Computed values

Q: What does DFT-PBEsol give for intermetallic HfTaAu in P4/nmm, no. 129?
A: The cell volume per atom is 18.4 Å³ per atom.

Q: What does DFT (r2SCAN) give for neutral V_Al in intermetallic PtCu2Al in P4/mmm, no. 123 (32-atom simulation cell, with respect to the elemental phases)?
A: The ΔEf is 1.75 eV.